{"compound": "gaseous AlCl3(CO)⁻", "system": "doublet, anion of: carbonyltrichloroaluminium", "method": "ωB97X-D3(BJ)", "zero-point vibrational energy [eV]": 0.303, "lowest harmonic frequency [cm-1]": 61, "ω_max (harmonic) [cm-1]": 1912}
{"compound": "gaseous AgMe⁻", "system": "doublet, anion of: methylsilver", "method": "ωB97X-D3(BJ)", "zero-point vibrational energy [eV]": 0.908, "lowest harmonic frequency [cm-1]": 404, "ω_max (harmonic) [cm-1]": 3086}
{"compound": "gaseous Ir(EtCp)⁺", "system": "doublet, cation of: (ethylcyclopentadienyl)iridium", "method": "ωB97X-D3(BJ)", "zero-point vibrational energy [eV]": 3.823}
{"compound": "gaseous MgH(OH)", "system": "name: hydrido(hydroxo)magnesium", "method": "ωB97X-D3(BJ)", "zero-point vibrational energy [eV]": 0.470, "lowest harmonic frequency [cm-1]": 180, "ω_max (harmonic) [cm-1]": 4084}
{"compound": "gaseous La(SH)2", "system": "name: bis(sulfanyl)lanthanum", "method": "ωB97X-D3(BJ)", "zero-point vibrational energy [eV]": 0.455, "lowest harmonic frequency [cm-1]": 52, "ω_max (harmonic) [cm-1]": 2740}
{"compound": "gaseous SH(OiPr)⁻", "system": "doublet, anion of: hydrido(isopropoxo)sulfur", "method": "ωB97X-D3(BJ)", "zero-point vibrational energy [eV]": 2.817}
{"compound": "gaseous MoCp(OH)2⁻", "system": "triplet, anion of: (cyclopentadienyl)dihydroxomolybdenum", "method": "ωB97X-D3(BJ)", "zero-point vibrational energy [eV]": 2.944}